At the r²SCAN level, orthorhombic Zr₃TiHfN₅ (space group #44) (remark: doubtful: it includes the strain energy of another functional's geometry) shows an enthalpy of mixing ΔH_mix from the Immm end members Hf₂Zr₃N₅ and Ti₂Zr₃N₅ of 0.909 meV/atom.